DFT results

A complex of an aluminum-for-zirconium substitution and hydrogen at an interstitial site in baddeleyite (ZrO2) (charge +1, spin 1/2, about C1 symmetry, nucleus: O with 1 Al at 1.98 Å and 3 Zr at 2.22 to 2.70 Å, 2.47 Å from the atom with the most spin) was studied in r²SCAN on HSE06 geometries (remark: a lower, rearranged state exists; the sign means little, as η is near 1), where its oxygen-17 quadrupole coupling constant (QCC) equals -2.24 MHz. A complex of an aluminum-for-hafnium substitution and a tungsten-for-hafnium substitution in ordered Hf0.5Zr0.5O2 [Pc] (polar orthorhombic phase, Hf and Zr in alternate (001) planes, charge -2, spin 3/2, about C1 symmetry, nucleus: O with 1 Zr at 2.11 Å, 1 W at 2.13 Å and 1 Hf at 2.14 Å, 2.13 Å from the atom with the most spin) was studied in r²SCAN on HSE06 geometries (remark: the sign means little, as η is near 1), where its oxygen-17 quadrupole coupling constant (QCC) equals -1.96 MHz. A complex of an yttrium-for-hafnium substitution and an yttrium-for-hafnium substitution in hafnon (HfSiO4) (charge 0, spin 1, about C2h symmetry, nucleus: O with 1 Si at 1.62 Å, 1 Hf at 2.10 Å and 1 Y at 2.33 Å, 2.88 Å from the atom with the most spin, mean of 4 alike) was studied in r²SCAN on HSE06 geometries, where its oxygen-17 quadrupole coupling constant (QCC) equals -3.07 MHz and its local spin population from Voronoi analysis equals 0.035 electrons. Within r²SCAN on HSE06 geometries, a complex of a hafnium-for-silicon substitution and a zirconium-for-silicon substitution in alpha-quartz SiO2 [P3221] (charge +1, spin 1/2, about C1 symmetry, nucleus: O with 1 Hf at 2.08 Å and 1 Zr at 2.19 Å, with the most spin) is found to have an oxygen-17 quadrupole coupling constant (QCC) of -14.3 MHz and a local spin population from Voronoi analysis of 0.839 electrons. Lu on Hf's site next to S on O's site in monoclinic HfO2 [P21/c] (charge 0, spin 1/2, on the O site with 3 Hf at a mean 2.08 Å, about C1 symmetry, nucleus: O with 3 Hf at 2.12 to 2.24 Å and 1 Lu at 2.29 Å, 2.89 Å from the atom with the most spin) was studied in r²SCAN on HSE06 geometries (remark: this charge is never the stable one), where its oxygen-17 quadrupole coupling constant (QCC) equals 0.34 MHz and its local spin population from Voronoi analysis equals 0.045 electrons. Within r²SCAN on HSE06 geometries, a complex of a beryllium-for-gallium substitution and an oxygen vacancy in monoclinic Ga2O3 (charge 0, spin 1/2, on the Ga site with 4 O at a mean 1.84 Å and the O site with 3 Ga at a mean 1.91 Å, about Cs symmetry, nucleus: O with 3 Ga at 1.83 to 1.93 Å, 1.93 Å from the atom with the most spin, mean of 2 alike) (remark: this charge is never the stable one) is found to have an oxygen-17 quadrupole coupling constant (QCC) of 6.71 MHz and a local spin population from Voronoi analysis of 0.032 electrons. Within r²SCAN on HSE06 geometries, a rhenium-for-tin substitution in rutile SnO2 (charge +2, spin 1/2, about D2h symmetry, nucleus: O with 1 Re at 1.90 Å and 2 Sn at 2.21 Å, 1.9 Å from the atom with the most spin, mean of 2 alike) is found to have an oxygen-17 quadrupole coupling constant (QCC) of 2.87 MHz and a local spin population from Voronoi analysis of -0.013 electrons. A complex of a lithium-for-magnesium substitution and a nitrogen-for-oxygen substitution in rock-salt MgO (charge 0, spin 1, about C2v symmetry, nucleus: O with 6 Mg at 2.09 to 2.13 Å, 2.96 Å from the atom with the most spin, mean of 4 alike) was studied in r²SCAN on HSE06 geometries (remark: the sign means little, as η is near 1), where its oxygen-17 quadrupole coupling constant (QCC) equals -0.56 MHz. Within DD-PBE0 on HSE06 geometries, a complex of a germanium-for-aluminum substitution and a germanium-for-aluminum substitution in alpha-Al2O3 (charge +1, spin 1/2, about C3 symmetry, nucleus: O with 3 Al at 1.85 to 2.00 Å and 1 Ge at 1.89 Å, 1.89 Å from the atom with the most spin, mean of 3 alike) (remark: this charge is never the stable one; the sign means little, as η is near 1) is found to have an oxygen-17 quadrupole coupling constant (QCC) of 2.78 MHz. Pd on Ti's site in rutile TiO2 [P42/mnm] (charge +2, spin 1, about Cs symmetry, nucleus: O with 3 Ti at 1.91 to 2.10 Å, 2.7 Å from the atom with the most spin) was studied in r²SCAN on HSE06 geometries (remark: a lower, rearranged state exists), where its oxygen-17 quadrupole coupling constant (QCC) equals -1.63 MHz and its local spin population from Voronoi analysis equals 0.081 electrons. A complex of a nitrogen-for-oxygen substitution and a phosphorus-for-silicon substitution in zircon-type ZrSiO4 (charge -1, spin 1/2, about C1 symmetry, nucleus: O with 1 Si at 1.61 Å and 2 Zr at 2.19 to 2.22 Å, 2.22 Å from the atom with the most spin) was studied in DD-PBE0 on HSE06 geometries (remark: this charge is never the stable one; the sign means little, as η is near 1), where its oxygen-17 quadrupole coupling constant (QCC) equals -2.74 MHz. N on O's site next to N on O's site in Si2N2O [Cmc21] (charge +1, spin 1/2, about Cs symmetry, nucleus: O with 2 Si at 1.62 Å, 4.01 Å from the atom with the most spin) was studied in r²SCAN on HSE06 geometries, where its oxygen-17 quadrupole coupling constant (QCC) equals -4.97 MHz and its local spin population from Voronoi analysis equals 0.004 electrons. A vanadium-for-titanium substitution in tetragonal SrTiO3 (charge 0, spin 1/2, about C1 symmetry, nucleus: O with 1 Ti at 1.89 Å, 1 V at 2.02 Å and 2 Sr at 2.69 to 2.70 Å, 2.02 Å from the atom with the most spin) was studied in r²SCAN on HSE06 geometries (remark: some of the distortion may be the host's own), where its oxygen-17 quadrupole coupling constant (QCC) equals -1.26 MHz and its local spin population from Voronoi analysis equals -0.011 electrons. Within DFT-HSE06, a complex of a copper-for-zinc substitution and a sulfur-for-oxygen substitution in wurtzite ZnO [P63mc] (charge 0, spin 1/2, about Cs symmetry, nucleus: O with 4 Zn at 1.97 to 1.98 Å, 5.4 Å from the atom with the most spin) (remark: the sign means little, as η is near 1) is found to have an oxygen-17 quadrupole coupling constant (QCC) of -0.46 MHz and an EFG asymmetry parameter η of 0.97. Within DD-PBE0 on HSE06 geometries, F on O's site next to N on O's site in cubic Y2O3 [Ia-3] (charge -1, spin 1/2, about C1 symmetry, nucleus: O with 4 Y at 2.21 to 2.29 Å, 2.25 Å from the atom with the most spin) (remark: this charge is never the stable one; the sign means little, as η is near 1) is found to have an oxygen-17 quadrupole coupling constant (QCC) of 0.87 MHz.